Task: estimate the HSE result for Au on Si's site next to In on Si's site in diamond cubic Si (Fd-3m) (charge 0, spin 1, about C3v symmetry, nucleus: Si with 4 Si at 2.35 to 2.36 Å, 7.73 Å from the atom with the most spin, mean of 6 alike) (remark: the ground state is unsure; the isotropic part lacks core polarization).
Answer: A_iso(²⁹Si) -2.75 MHz and anisotropic part b of the silicon-29 hyperfine interaction (where A∥ = a + 2b) -0.90 MHz

Q: What does DD-PBE0 on HSE06 geometries give for substitutional vanadium on the Si site complexed with substitutional Cl on the C site in 4H-silicon carbide (P63mc) (4H polytype, charge +1, spin 3/2, on the quasi-cubic site of C and the quasi-cubic site of Si, about Cs symmetry, nucleus: Si with 4 C at 1.85 to 1.93 Å, 2.69 Å from the atom with the most spin) (remark: the isotropic part lacks core polarization)?
A: The A_iso(²⁹Si) is -11.7 MHz and the anisotropic part b of the silicon-29 hyperfine interaction (where A∥ = a + 2b) is -0.48 MHz.